Within ωB97M-V//ωB97X-D3(BJ), the gas-phase dissociative electron attachment e⁻ + SiCl3Br → SiCl3 + Br⁻ (remark: not checked against measurements) is found to have a thermochemical threshold at 0 K of 0.68 eV.
Al-terminated RuAl(100) with subsurface interstitial N (weakest-bound of 4 N_ads per cell (5.6 nm⁻²) taken to its lowest-energy site with depth between 2.15 and 4.3 Å, the rest remaining N_ads) was studied in BEEF-vdW on rescaled rev-vdW-DF2 geometries (remark: the same calculation in rev-vdW-DF2 missed its lab check on pure metals), where its relative energy vs. surface N equals 1.25 eV.